r2SCAN + SOC run on Cs3TlMo2O8 (P-3m1) finished: valence-band spin-splitting energy = 0.00 meV, valence-band spin-splitting coefficient α = 0.00 eV Å, SOC-induced conduction-band spin splitting = 0.00 meV, spin-splitting strength α in the conduction band = 0.00 eV Å